Within HSE, the rubidium potassium silver fluoride RbKAgF₄ (space group Cmcm, #63) is found to have a highest Ag on-site moment magnitude within atom-centered spheres of 0.62 μ_B and a highest F on-site moment magnitude within atom-centered spheres of 0.12 μ_B. the lanthanum magnesium boride LaMgB₁₂ (space group P4/mmm, #123) was studied in r²SCAN, where its L* value equals 59, its a* value equals -6, its b* (CIELAB color) equals -10 and its C*_ab equals 12. Zr₃NiIrPtAl₃ (space group P6̄, #174) was studied in r²SCAN, where its mean atomic volume equals 17.0 Å³ per atom. Within r²SCAN, ScAg₈Zn₂ intermetallic (space group C2/m, #12) is found to have a worst-axis ρ_0λ of 19.3 ×10⁻¹⁶ Ω m². Within r²SCAN, Y3CuAg2 (space group P4/mmm) is found to have a PDOS(E_F) of yttrium 4d orbitals per eV per atom of Y of 0.75, a PDOS(E_F) of copper 3d orbitals per eV per atom of Cu of 0.099 and a PDOS(E_F) of silver 4d orbitals per eV per atom of Ag of 0.052. Within r²SCAN, the rubidium palladium uranium sulfide Rb₂Pd₄U₆S₁₇ (space group P4/mnc, #128) is found to have a ΔH_f of -1.47 eV per atom. Y₃RhZn₈ intermetallic (space group R3m, #160) was studied in r²SCAN, where its width of the energy range where the principal components of Re ε differ in sign equals 0.00 eV and its average interband dielectric loss factor ε″ over the 800–2500 nm band equals 44. Within r²SCAN, CaSbO₂Cl (space group Cmcm, #63) is found to have an electron effective mass along c of 0.58 m0, an a-axis electron effective mass of 0.91 m0 and a b-axis electron effective mass of 1.2 m0.